First-principles data

[r²SCAN] Ba3Cu2Ga2 (C2/m): width of the hyperbolic region = 0.00 eV, mean imaginary part of the interband dielectric function from 800 to 2500 nm = 30
[r²SCAN] NiZn2 (Cmcm): width of the hyperbolic region = 0.00 eV, mean imaginary part of the interband dielectric function from 800 to 2500 nm = 32